Q: What does B3LYP-D4/C-PCM give for the first transition state in the aqueous cleavage of the Al-N bond of Al(OH)F(H2O)-NHAl(OH)2(H2O) (a cluster model of AlN) by HCl (3 further explicit waters, etchant at 1 mol/L, its parts already together, a path on which the metal first binds the new group; at this point: Al-Cl forms)?
A: The Al(central)–N(leaving) bond length is 1.922 Å, the imag. freq. (abs. value) is 60 cm-1, the aluminum–chlorine separation along the forming bond is 3.141 Å and the angle θ between the incipient bond and the bond to the leaving group (LG) is 159 deg.

Task: estimate the ωB97X-V result for the transition state of the gas-phase ligand exchange Mo((CH3)3CN)2(N(CH3)2)2 + AlH3 → MoH((CH3)3CN)2(N(CH3)2) + AlH2(N(CH3)2) (step 2 of 2 on the singlet surface).
Answer: Al–N distance (bond formed in the reaction) 1.88 Å and Al-N Mayer bond order (bond formed by the reaction) 0.75